First-principles data

HSE06 predicts that Sc3 Te4 (C2/m) has a calculated band gap of 0.0 eV. r²SCAN+U gives Fe1 Ni2 O24 P6 Ti3 (R3) a calculated band gap of 0.5 eV.